Q: What does PBEsol ΔSCF on r²SCAN+rVV10 geometries give for a Hf atom (in C3H9HfO3; bonded to 3 O, and to 2 O of the surface) of the adsorbed product of the step O-H* + Hf(OMe)4 → O-Hf(OMe)3* + MeOH on hydroxylated m-HfO₂(1̄11) slab with 2.3 singly coordinated and 2.3 bridge-bonded OH groups per nm² of surface (adsorbed at an areal density of 0.76/nm²) (remark: its lab check passed, but had no case like this; the product may have lower forms; less sure for a transition metal in a compound)?
A: The Hf 4f7/2 relative binding energy (substrate line set to zero) is 0.01 eV.

Task: estimate the HSE06 hybrid DFT result for a sulfur-on-oxygen substitution (SO) in quartz (silicon dioxide) [P3₂21, No. 154] (most stable geometry for each charge state) (remark: the supercell may bias an open shell's anisotropy; not checked against measurements).
Answer: ΔE_form at ε_vol = -1.5% (hydrostatic), q = +1, EF at VBM 36 meV, ΔE_form at ε_vol = +1.5% (hydrostatic), q = +1, EF at VBM -28 meV, formation energy at -2% (001) biaxial strain relative to the unstrained crystal, charge state +1, Fermi level at the valence band maximum 87 meV, formation energy at +2% (001) biaxial strain relative to the unstrained crystal, charge state +1, Fermi level at the valence band maximum -46 meV, strain-induced shift in formation energy for the lowest-energy defect orientation, uniaxial stress along [100], -1% strain, q = +1, EF = E_VBM 4 meV and strain-induced shift in formation energy for the lowest-energy defect orientation, uniaxial stress along [100], +1% strain, q = +1, EF = E_VBM -30 meV

Q: What does r²SCAN+rVV10 give for tetragonal (P42/nmc) HfO2 with La on 3.12% of the cation sites, Gd on 3.12% of the cation sites and compensating vacancies on 1.56% of the O sites (stress-free, one quasi-random Hf30LaGdO63 cell) (remark: not checked against measurements; the tetragonal cell is distorted, and is tetragonal only on average)?
A: The Hill bulk modulus, BH is 153 GPa and the shear modulus (Voigt–Reuss–Hill average) is 43 GPa.

Task: estimate the HSE06 on r²SCAN+rVV10 geometries result for ZnO in the flat-layer P6_3/mmc-type hexagonal structure (planarity imposed), 25% of cation sites occupied by Cd (σ = 0, single SQS configuration, Zn₃₆Cd₁₂O₄₈) (remark: this method missed its lab check).
Answer: calculated bandgap energy (counting any defect levels) 2.09 eV